Crystal	Symmetry	System	experiment	Functional	Result
LiTi2Pt3As3	P3m1	-	-	r²SCAN	density 9.58 g/cm³; energy above competing phases 70 meV/atom; cohesive energy 4.89 eV/atom; states at Fermi level 0.28 per eV per atom
As2CLi2Th2	R-3m, rhombohedral	-	-	r²SCAN	density 7.23 g/cm³; energy above competing phases 135 meV/atom; cohesive energy 4.94 eV/atom
Ag2CsF7	Pbcn, orthorhombic	-	-	r²SCAN	density 4.23 g/cm³; energy above competing phases 41 meV/atom; cohesive energy 2.85 eV/atom
O4SV	Cmcm, orthorhombic	-	-	r²SCAN	density 3.56 g/cm³; cohesive energy 4.97 eV/atom
CoCs2O4Si	Cmc2_1, orthorhombic	-	-	GGA-PBE	density 4.48 g/cm³; energy above competing phases 48 meV/atom; cohesive energy 4.82 eV/atom
Na2SrMg(PO4)2	P21/c	-	-	r²SCAN	density 3.57 g/cm³; energy above competing phases -26 meV/atom; cohesive energy 5.32 eV/atom
CrPTh	P4/nmm, tetragonal	-	-	r²SCAN	density 8.71 g/cm³; energy above competing phases 321 meV/atom; cohesive energy 5.11 eV/atom; states at Fermi level 0.14 per eV per atom
Ba2FeO6Te	I4/mmm, tetragonal	-	-	r²SCAN+U	density 6.68 g/cm³
La3O3(BO3)	R-3	-	-	r²SCAN	density 5.50 g/cm³; cohesive energy 6.81 eV/atom
Au2NaSr	Cmcm, orthorhombic	no spin	-	GGA-PBE	density 7.69 g/cm³; cohesive energy 2.72 eV/atom; states at Fermi level 0.34 per eV per atom
GdPaPt2	Pmmn	-	-	r²SCAN	density 14.80 g/cm³; energy above competing phases 163 meV/atom; cohesive energy 6.43 eV/atom; states at Fermi level 0.91 per eV per atom
AlSc2	I4/mmm, tetragonal	no spin	-	r²SCAN	density 3.05 g/cm³; cohesive energy 4.20 eV/atom; states at Fermi level 0.952 per eV per atom
As3LaRh5	Cmcm, orthorhombic	-	-	r²SCAN	density 9.40 g/cm³; cohesive energy 5.16 eV/atom; states at Fermi level 0.47 per eV per atom
B4Co3Re3W2	Pm, monoclinic	-	-	GGA-PBE	density 14.88 g/cm³; energy above competing phases 95 meV/atom; cohesive energy 6.95 eV/atom; states at Fermi level 0.56 per eV per atom
bismuth manganite	R3c, rhombohedral	-	BiMnO3 (perovskite): density = 8.43 g/cm³ (from unit-cell volume)	r²SCAN	density 8.44 g/cm³; cohesive energy 4.48 eV/atom; states at Fermi level 0.14 per eV per atom
CaCrF4	P4/mcc, tetragonal	-	-	r²SCAN+U	density 3.33 g/cm³; energy above competing phases 142 meV/atom
AlKO4Si	P6_3, hexagonal	-	AlKO4Si (orthorhombic): density = 2.6 g/cm³ (293 K)	r²SCAN	density 2.61 g/cm³; energy above competing phases -52 meV/atom; cohesive energy 5.95 eV/atom
Zr2Ti6Ta	P6/mmm	-	-	r²SCAN	density 6.41 g/cm³; energy above competing phases 68 meV/atom; cohesive energy 5.20 eV/atom; states at Fermi level 1.08 per eV per atom
AuCN	P6mm	-	density = 7.14 g/cm³ (293 K)	r²SCAN	density 7.10 g/cm³; energy above competing phases 364 meV/atom; cohesive energy 4.90 eV/atom
HHg2O5Re	P-1, triclinic	-	-	r²SCAN+rVV10	density 7.54 g/cm³; energy above competing phases 10 meV/atom; cohesive energy 4.08 eV/atom
B2Ir4LaOs2	I4/mmm, tetragonal	-	-	GGA-PBE	density 16.08 g/cm³; energy above competing phases 138 meV/atom; cohesive energy 7.29 eV/atom; states at Fermi level 0.43 per eV per atom
barium orthotitanate	P2_1/m, monoclinic	-	Ba2TiO4 (P21/c): density = 5.3 g/cm³ (pycnometric)	GGA-PBE	density 4.73 g/cm³; energy above competing phases 62 meV/atom; cohesive energy 6.05 eV/atom
iron(II,III) oxide	Imma, orthorhombic	-	Fe3O4 (magnetite, Fd-3m): density = 5.2 g/cm³ (synthetic)	r²SCAN+U	density 5.07 g/cm³; states at Fermi level 0.152 per eV per atom
FSe2TlV2	P4/mmm, tetragonal	-	-	r²SCAN	density 6.34 g/cm³; cohesive energy 4.22 eV/atom
FeMn2P	I-4, tetragonal	-	-	r²SCAN	density 6.63 g/cm³; energy above competing phases 89 meV/atom; cohesive energy 3.95 eV/atom; states at Fermi level 0.58 per eV per atom
GdMnO4	P4/nmm	-	-	r²SCAN+U	density 6.66 g/cm³; energy above competing phases 277 meV/atom; states at Fermi level 0.19 per eV per atom
BaCa2F6	Immm, orthorhombic	-	-	r²SCAN	density 3.96 g/cm³; cohesive energy 5.45 eV/atom
MgMnSi2O6	C2/c	-	MgMnSi2O6 (kanoite, P21/c): density = 3.66 g/cm³	r²SCAN+U	density 3.52 g/cm³; energy above competing phases -9 meV/atom
lithium tungstate-IV	C2/c, monoclinic	-	-	GGA-PBE	density 5.93 g/cm³; energy above competing phases 32 meV/atom; cohesive energy 5.67 eV/atom
Ge6Mn6Na	P6/mmm, hexagonal	-	-	r²SCAN	density 6.86 g/cm³; energy above competing phases 59 meV/atom; cohesive energy 3.48 eV/atom; states at Fermi level 0.28 per eV per atom
Cd2Si2Sr	I4/mmm, tetragonal	-	-	r²SCAN	density 5.43 g/cm³; energy above competing phases 32 meV/atom; cohesive energy 2.91 eV/atom; states at Fermi level 0.17 per eV per atom
TlZrF6	Fm-3m	-	-	r²SCAN	density 3.99 g/cm³; cohesive energy 4.78 eV/atom